Computed values

Formula	Space group	Functional	Shear modulus G [GPa]	Modulus of elasticity [GPa]	measured
TiO2	No. 227	r2SCAN	18	52	TiO2 (rutile, P42/mnm): shear modulus 108.1 GPa (isotropic polycrystalline average), Young's modulus 283 GPa (ceramic)
Na6Fe3P4O16	No. 220	r2SCAN+U	26	61	-
MnMoO4	I41/a	r2SCAN+U	25	70	-
Ru3CrB8	No. 25	PBEsol	208	508	-
Ca10Sr5Li2Si4S18	No. 156	r2SCAN+rVV10	39	97	-
Bi3Tl	No. 166	r2SCAN+rVV10	11	31	-
Sc2Pt2GeTe	I-42d	r2SCAN	50	131	-
Ca2ScPt7P3	I-4m2	r2SCAN	60	160	-
SnSb	No. 194	r2SCAN	29	75	-
GaInTi4ZrC3	No. 160	r2SCAN	115	275	-
YThSbAs	R3m	r2SCAN+rVV10	47	120	-
NiAs-type MgS	P63/mmc	r2SCAN+rVV10	50	125	-
Li4InGa3Te8	P-4	r2SCAN+rVV10	13	35	-
CoPt8	I4/mmm	r2SCAN	87	235	-
Mo2YSi	No. 63	r2SCAN	45	121	-
NiGeO3	No. 12	r2SCAN+U	73	190	-